compound	symmetry	case	method	remark	result
Pb3SiSe	Imma	-	DFT (r2SCAN)	-	density of states N(E) averaged over approximately E_F ± 0.2 eV 0.331 states/eV per atom
ordered ScAs₀.₅Sb₀.₅	R-3m	(10-10) in-plane biaxial strain of +0.75%	DFT (r2SCAN)	-	density of states N(E) averaged over approximately E_F ± 0.2 eV 0.153 states/eV per atom; average band velocity magnitude at E_F 6.555 10⁵ m/s; strain energy E_s 1.083 meV atom⁻¹; average in-plane stress (σ_xx + σ_yy)/2 (tensile > 0) 1.085 GPa
Pt₃ReSc₂Si₄	P-4m2	keeping the Y₂RePt₃Si₄ lattice	hybrid DFT (HSE06)	-	density of states N(E) averaged over approximately E_F ± 0.2 eV 0.306 states/eV per atom
CrMo₂N₅W₂	P3m1	-	DFT (LDA)	-	density of states N(E) averaged over approximately E_F ± 0.2 eV 0.641 states/eV per atom
B₂C₂La₃O₂	C2/m	-	DFT (LDA)	-	density of states N(E) averaged over approximately E_F ± 0.2 eV 0.281 states/eV per atom
bcc tantalum	-	-	r²SCAN+rVV10	-	density of states N(E) averaged over approximately E_F ± 0.2 eV 1.272 states/eV per atom; average band velocity magnitude at E_F 6.166 10⁵ m/s
Ba₂CoLaO₆	Fm-3m	-	GAM	-	density of states N(E) averaged over approximately E_F ± 0.2 eV 0.642 states/eV per atom; spin polarization near the Fermi level -98.72 %; maximum spin magnetic moment on a single atom 1.589 Bohr magnetons
CuMn₃	Pmmn	-	DFT (r2SCAN)	doubtful	density of states N(E) averaged over approximately E_F ± 0.2 eV 0.726 states/eV per atom; spin polarization near the Fermi level -37.29 %; maximum spin magnetic moment on a single atom 2.918 Bohr magnetons
Co₂Pt₃	C2/m	keeping the Co₂Ni₃ lattice	AM05	-	density of states N(E) averaged over approximately E_F ± 0.2 eV 1.196 states/eV per atom; spin polarization near the Fermi level 2.79 %; maximum spin magnetic moment on a single atom 1.096 Bohr magnetons
EuGaNi₂	P6₃/mmc	-	hybrid DFT (HSE06)	-	density of states N(E) averaged over approximately E_F ± 0.2 eV 0.457 states/eV per atom; spin polarization near the Fermi level 7.11 %; G_VRH 26.09 GPa; Young's modulus (Voigt–Reuss–Hill average) 69.17 GPa; C11 148.6 GPa; C12 75.17 GPa
Sc2Ir3In2	R3m	-	hybrid DFT (HSE06)	-	density of states N(E) averaged over approximately E_F ± 0.2 eV 0.519 states/eV per atom
MgNiSc₂	P4/mmm	-	hybrid DFT (HSE06)	-	density of states N(E) averaged over approximately E_F ± 0.2 eV 0.501 states/eV per atom; average band velocity magnitude at E_F 6.603 10⁵ m/s